{"compound": "amorphous oxide with a metal composition of In:Ga:Zn = 4:2:3", "system": "Zn atom (bonded to 4 O; 4.00 Å from the defect) at an O vacancy holding one H (charge -1; as H on metal; the missing O was bonded to 3 In and 1 Zn; nearest metals In at 1.9 Å, In at 2.2 Å, In at 2.2 Å, In at 2.4 Å and Zn at 2.9 Å)", "method": "r²SCAN", "remark": "such values missed their lab check; a learned potential made the glass; it may ionize in a larger cell; metals trap two of the electrons, and in HSE06 such forms are almost never as stable as charge +1; the sign means little, as η is near 1", "C_Q(⁶⁷Zn) [MHz]": -17.8, "electric field gradient asymmetry parameter": 0.93}
{"compound": "amorphous oxide with a metal composition of In:Ga:Zn = 2:1:1", "system": "Zn atom (bonded to 4 O at 1.94 to 2.05 Å), pristine, quenched model 4", "method": "r²SCAN", "remark": "such values missed their lab check; a learned potential made the glass", "C_Q(⁶⁷Zn) [MHz]": 24.5, "electric field gradient asymmetry parameter": 0.65}
{"compound": "amorphous In-Zn mixed oxide with a molar In-to-Zn ratio of 1:3", "system": "Zn atom (bonded to 5 O at 2.00 to 2.17 Å), pristine, quenched model 1", "method": "LAK on r2SCAN geometries", "remark": "such values missed their lab check; a learned potential made the glass", "C_Q(⁶⁷Zn) [MHz]": 17.3}
{"compound": "a-InGaZnO₄ at a low density of 4.75 g/cm³", "system": "Zn atom (bonded to 4 O at 1.86 to 2.13 Å), pristine, quenched model 5", "method": "LAK on r2SCAN geometries", "remark": "such values missed their lab check; a learned potential made the glass", "C_Q(⁶⁷Zn) [MHz]": -39.8}
{"compound": "amorphous oxide with a metal composition of In:Ga:Zn = 1:1:4", "system": "Zn atom (bonded to 4 O; 3.53 Å from the defect) at interstitial H (charge +1; as a hydroxyl; nearest metals Zn at 2.5 Å, Zn at 2.5 Å, In at 2.6 Å, Zn at 2.7 Å and In at 2.7 Å)", "method": "LAK on r2SCAN geometries", "remark": "such values missed their lab check; a learned potential made the glass; includes a lasting rearrangement of the glass", "C_Q(⁶⁷Zn) [MHz]": 19.6}
{"compound": "amorphous In-Zn mixed oxide with a molar In-to-Zn ratio of 1:5", "system": "Zn atom (bonded to 4 O; 2.69 Å from the defect) (the higher in coupling of 2 such) at interstitial H (charge -1; as H on metal; nearest metals Zn at 1.6 Å, Zn at 1.7 Å, Zn at 2.7 Å, Zn at 2.7 Å and Zn at 2.8 Å)", "method": "HSE06 on r2SCAN geometries", "remark": "such values missed their lab check; a learned potential made the glass; usually not the lowest form at this charge", "C_Q(⁶⁷Zn) [MHz]": -14.9}
{"compound": "amorphous Ga-Zn oxide (Ga:Zn = 1:5)", "system": "Zn atom (bonded to 4 O; 3.97 Å from the defect) at an O vacancy holding one H (charge +1; as H on metal; the missing O was bonded to 4 Zn; nearest metals Zn at 1.7 Å, Zn at 2.1 Å, Zn at 2.7 Å, Zn at 2.7 Å and Ga at 3.2 Å)", "method": "r²SCAN", "remark": "such values missed their lab check; a learned potential made the glass", "C_Q(⁶⁷Zn) [MHz]": -27.9, "electric field gradient asymmetry parameter": 0.59}
{"compound": "amorphous oxide with a metal composition of In:Ga:Zn = 3:1:2", "system": "Zn atom (bonded to 4 O and 1 H; to 4 O without the defect; 2.16 Å from the defect) at interstitial H (charge -1; as H on metal; nearest metals Ga at 1.7 Å, In at 1.9 Å, Zn at 2.2 Å, Ga at 3.0 Å and In at 3.4 Å)", "method": "HSE06 on r2SCAN geometries", "remark": "such values missed their lab check; a learned potential made the glass; the structure isn't a minimum in HSE06; usually not the lowest form at this charge", "C_Q(⁶⁷Zn) [MHz]": 24.2}
{"compound": "amorphous Ga-Zn oxide (Ga:Zn = 1:2)", "system": "Zn atom (with a share of the trapped electrons; neighbours O at 2.07, 2.07 and 2.15 Å; nearest metal Ga at 2.39 Å; 3.21 Å from the defect) at an O vacancy holding one H (charge -1; as H on metal; the missing O was bonded to 2 Ga and 2 Zn; nearest metals Ga at 1.8 Å, Zn at 2.6 Å, Zn at 2.8 Å, Zn at 3.3 Å and Zn at 3.4 Å)", "method": "LAK on r2SCAN geometries", "remark": "such values missed their lab check; a learned potential made the glass; metals trap two of the electrons, and in HSE06 such forms are almost never as stable as charge +1; includes a lasting rearrangement of the glass", "C_Q(⁶⁷Zn) [MHz]": -25.3, "electric field gradient asymmetry parameter": 0.48}
{"compound": "amorphous oxide with a metal composition of In:Ga:Zn = 1:1:2", "system": "Zn atom (bonded to 4 O; 3.48 Å from the defect) at interstitial H (charge -1; as H on metal; nearest metals Ga at 1.7 Å, In at 1.9 Å, Zn at 2.7 Å, In at 3.1 Å and Zn at 3.2 Å)", "method": "HSE06 on r2SCAN geometries", "remark": "such values missed their lab check; a learned potential made the glass; usually not the lowest form at this charge", "C_Q(⁶⁷Zn) [MHz]": -21.7}
{"compound": "amorphous In-Ga-Zn oxide (In:Ga:Zn = 2:2:1)", "system": "Zn atom (bonded to 4 O and 1 H; to 4 O without the defect; 1.68 Å from the defect) at interstitial H (charge -1; as H on metal; nearest metals Ga at 1.7 Å, Zn at 1.7 Å, In at 3.0 Å, Ga at 3.0 Å and In at 3.2 Å)", "method": "HSE06 on r2SCAN geometries", "remark": "such values missed their lab check; a learned potential made the glass; usually not the lowest form at this charge; includes a lasting rearrangement of the glass; the sign means little, as η is near 1", "C_Q(⁶⁷Zn) [MHz]": -16.3}
{"compound": "amorphous oxide with a metal composition of In:Ga:Zn = 5:1:6", "system": "Zn atom (bonded to 5 O; to 4 O without the defect; 3.27 Å from the defect) at interstitial H (charge -1; as a hydroxyl; nearest metals Zn at 2.4 Å, Zn at 2.5 Å, In at 2.5 Å, Zn at 2.5 Å and In at 2.9 Å)", "method": "HSE06 on r2SCAN geometries", "remark": "such values missed their lab check; a learned potential made the glass; metals trap two of the electrons, and in HSE06 such forms are almost never as stable as charge +1; includes a lasting rearrangement of the glass", "C_Q(⁶⁷Zn) [MHz]": -18.9}
{"compound": "amorphous oxide with a metal composition of In:Ga:Zn = 1:3:6", "system": "Zn atom (bonded to 5 O; 3.63 Å from the defect) at interstitial H (charge +1; as a hydroxyl; nearest metals Zn at 2.4 Å, Zn at 2.5 Å, Zn at 2.7 Å, Ga at 2.9 Å and In at 2.9 Å)", "method": "HSE06 on r2SCAN geometries", "remark": "such values missed their lab check; a learned potential made the glass", "C_Q(⁶⁷Zn) [MHz]": -16.0}
{"compound": "amorphous In-Zn mixed oxide with a molar In-to-Zn ratio of 1:1", "system": "Zn atom (bonded to 5 O; 3.93 Å from the defect) at an O vacancy (charge +2; the missing O was bonded to 1 In and 3 Zn; nearest metals Zn at 1.9 Å, In at 2.1 Å, Zn at 2.2 Å, Zn at 3.1 Å and Zn at 3.2 Å)", "method": "LAK on r2SCAN geometries", "remark": "such values missed their lab check; a learned potential made the glass", "C_Q(⁶⁷Zn) [MHz]": 21.6}
{"compound": "amorphous Ga-Zn mixed oxide with a molar Ga-to-Zn ratio of 1:1", "system": "Zn atom (with a share of the trapped electrons; neighbours O at 2.00, 2.09 and 2.10 Å; nearest metal Zn at 2.50 Å; 4.71 Å from the defect) at interstitial H (charge -1; as a hydroxyl; nearest metals Ga at 2.3 Å, Zn at 2.5 Å, Zn at 2.8 Å, Zn at 2.9 Å and Zn at 3.0 Å)", "method": "r²SCAN", "remark": "such values missed their lab check; a learned potential made the glass; metals trap two of the electrons, and in HSE06 such forms are almost never as stable as charge +1; includes a lasting rearrangement of the glass", "C_Q(⁶⁷Zn) [MHz]": 19.3, "electric field gradient asymmetry parameter": 0.74}
{"compound": "amorphous oxide with a metal composition of In:Ga:Zn = 4:1:1", "system": "Zn atom (bonded to 4 O; 2.44 Å from the defect) at an O vacancy holding two H (charge +2; as one H on metal and a hydroxyl; the missing O was bonded to 3 In and 1 Zn; nearest metals Zn at 1.9 Å, In at 2.1 Å, In at 2.2 Å, In at 2.4 Å and In at 3.6 Å)", "method": "r²SCAN", "remark": "such values missed their lab check; a learned potential made the glass", "C_Q(⁶⁷Zn) [MHz]": -18.1, "electric field gradient asymmetry parameter": 0.71}